Calculated properties

B-O5Ta2, Ta-site Ca (Ca_Ta); hybrid DFT (HSE06); minimum Ca–O interatomic distance in charge state -1: 2.12 Å; Ca displacement from the ideal lattice site, charge state -1: 0.32 Å; minimum Ca–O interatomic distance in charge state -2: 2.16 Å; Ca displacement from the ideal lattice site, charge state -2: 0.13 Å; minimum Ca–O interatomic distance in charge state -3: 2.14 Å; Ca displacement from the ideal lattice site, charge state -3: 0.09 Å